DFT results

Compound & Case & Theory & Remark & Result \\
\hline
interstitial H atom close to the interface of amorphous HfO2 with single-layer MoS2 & 0.3 Å into the monolayer MoS2 from interface 1, bonded to 1 O at charge +1, bonded to 1 Hf at charge -1 & HSE06+D3(BJ) & one site in one model; one charge is only metastable; this method missed its lab check; includes rebonding & vertical level above valence band of monolayer MoS2 (charge 0 to +1) 0.99 eV; E_rel (q: 0 → +1, after the vertical transition) 3.04 eV; configuration-coordinate difference ΔQ between the +1 and 0 charge states 7.6 amu^½ Å \\
an O dangling bond (backed by two Al) near the interface of amorphous Al2O3 on monolayer MoS2 & 1.2 Å into the amorphous Al2O3 from interface 1 & HSE06+D3(BJ) & one site in one model; a metastable level; this method missed its lab check; includes rebonding & vertical level above valence band of monolayer MoS2 (charge 0 to -1) 1.90 eV; E_rel (q: 0 → -1, after the vertical transition) 1.59 eV; configuration-coordinate difference ΔQ between the 0 and -1 charge states 13.0 amu^½ Å \\